Calculated properties

[RPBE] Mg3PSb (P3m1), at 6 GPa: volume = 21.7 Å³ per atom
[PBEsol] SnSi5C6 (No. 156), -2% uniaxial strain along [1-100]: mean transverse strain = 0.341 %